Simulation summary

With r²SCAN, we obtain for the Ar–vacancy complex in Ta in Im-3m (p(Ar) = 1 bar, vacancies in thermal equilibrium, compound formation neglected) (remark: not checked against measurements) a log₁₀ c_eq (dissolved Ar atoms per host atom, T = 100 °C) of -104.2, a log₁₀ c_eq (dissolved Ar atoms per host atom, T = 400 °C) of -60.2 and a log₁₀ c_eq (dissolved Ar atoms per host atom, T = 800 °C) of -39.8. With RPBE on rescaled r2SCAN geometries, we obtain for an argon interstitial defect in intermetallic OsAl in Pm-3m (argon pressure of 1 bar, provided no compound is formed) (remark: not checked against measurements; the small cell strains the interstitial, raising its energy) a log₁₀ c_eq (dissolved Ar atoms per host atom, T = 100 °C) of -173.8, a log₁₀ c_eq (dissolved Ar atoms per host atom, T = 400 °C) of -99.1 and a log₁₀ c_eq (dissolved Ar atoms per host atom, T = 800 °C) of -64.5. Calculations on interstitial Ar in IrAl in Pm-3m (under 1 bar of Ar, if no compound forms) with r²SCAN (remark: not checked against measurements; the real crystal is probably full of vacancies, unlike this ideal one; the small cell strains the interstitial, raising its energy) yield a log₁₀ c_eq (dissolved Ar atoms per host atom, T = 100 °C) of -210.6, a log₁₀ c_eq (dissolved Ar atoms per host atom, T = 400 °C) of -119.6 and a log₁₀ c_eq (dissolved Ar atoms per host atom, T = 800 °C) of -77.4. Calculations on an argon interstitial defect in intermetallic RhAl in Pm-3m (argon pressure of 1 bar, provided no compound is formed) with r2SCAN+rVV10 on rescaled r2SCAN geometries (remark: not checked against measurements; the small cell strains the interstitial, raising its energy) yield a log₁₀ c_eq (dissolved Ar atoms per host atom, T = 100 °C) of -186.9, a log₁₀ c_eq (dissolved Ar atoms per host atom, T = 400 °C) of -106.4 and a log₁₀ c_eq (dissolved Ar atoms per host atom, T = 800 °C) of -69.1. Calculations on an argon interstitial defect in intermetallic CoAl in Pm-3m (argon pressure of 1 bar, provided no compound is formed) with r²SCAN (remark: not checked against measurements; run without spin, though r2SCAN would give the crystal moments; the small cell strains the interstitial, raising its energy) yield a log₁₀ c_eq (dissolved Ar atoms per host atom, T = 100 °C) of -197.6, a log₁₀ c_eq (dissolved Ar atoms per host atom, T = 400 °C) of -112.4 and a log₁₀ c_eq (dissolved Ar atoms per host atom, T = 800 °C) of -72.9.